DFT results

formula; symmetry; functional; result
Pt6Si5; P21/m; r2SCAN; volume 15 Å³ per atom
LiBaYS3; Cmcm; r2SCAN; "hole mass (along c) 0.81 m_e; hole mass (along b) 1.2 m_e; hole mass (along a) 1.4 m_e"
Ba3Zn3Bi; P63/m; r2SCAN; "reflectance (450 nm) 50 %; reflectance (550 nm) 44 %; reflectance (633 nm) 44 %; reflectance (650 nm) 45 %"
Ni3Cu3Zn; P63/m; r2SCAN; "field gradient Vzz (Ni) -1.14 ×10²¹ V/m²; field gradient's asymmetry (Ni) 0.31; quadrupole coupling size (Ni) 4.48 MHz; highest NQR line (Ni) 2.28 MHz; field gradient Vzz (Cu) 1.27 ×10²¹ V/m²; field gradient's asymmetry (Cu) 0.96"